Rh(cycloocta-1,5-diene)(C5H5)_ads → Rh(cyclo[CCHCHCHCH])(cycloocta-1,5-diene)_ads + H_ads on the (211) facet of rhodium, cod: 1,5-cyclooctadiene
functional: harmonic transition-state theory on r2SCAN+rVV10//rev-vdW-DF2
remark: the same calculation in rev-vdW-DF2 missed its lab check on barriers; an adsorbate's ring lies on the surface, and has nearly left its metal; the slab's lower magnetic state isn't used
log₁₀ of the forward rate constant k_f (s⁻¹) at 200 °C: 10.7
log₁₀ of the forward rate constant k_f (s⁻¹) at 300 °C: 11.1
log₁₀ of the forward rate constant k_f (s⁻¹) at 400 °C: 11.5
log10 k_b (s⁻¹ per site, unit coverages) at 300 °C: -0.6